Computed values

1. gas-phase ion-pair formation e⁻ + Al(iPr)Cl → AlCl⁻ + iPr⁺ + e⁻: CCSD(T)//ωB97X-D3(BJ) (remark: not checked against measurements) 0 K thermochemical threshold energy 8.31 eV
2. H⁻ + Ru(PF3)3⁺ ion-pair channel of gas-phase RuH(PF3)3 under electron impact: ωB97M-V//ωB97X-D3(BJ) (remark: not checked against measurements) 0 K thermochemical threshold energy 9.33 eV
3. gas-phase dissociative electron attachment e⁻ + Hf(CH2SiMe3)Cl3 → Hf(CH2SiMe3)Cl2 + Cl⁻: ωB97M-V//ωB97X-D3(BJ) (remark: not checked against measurements) 0 K thermochemical threshold energy 1.82 eV
4. the gas-phase ion-pair formation e⁻ + Al(SH) → Al⁺ + SH⁻ + e⁻: PBE0-D3(BJ)//ωB97X-D3(BJ) (remark: not checked against measurements) 0 K thermochemical threshold energy 7.72 eV